Simulation summary

LAK on r2SCAN geometries predicts that an H atom (neighbours Zn at 1.69 Å (which has 3 O), In at 2.00 Å (4 O); nearest O at 2.72 and 2.73 Å) at an O vacancy holding one H (charge +1; as H on metal; the missing O was bonded to 1 In, 1 Ga and 1 Zn; nearest metals In at 1.7 Å, Ga at 2.1 Å, Zn at 2.2 Å, Zn at 2.8 Å and Ga at 3.0 Å) in amorphous InGaZnO4 (cooled at 3 K/ps) (remark: such values missed their lab check, which had only other elements; a learned potential made the glass; the sign means little, as η is near 1) has a ²H QCC (C_Q) of -0.037 MHz and an electric field gradient asymmetry parameter of 0.93.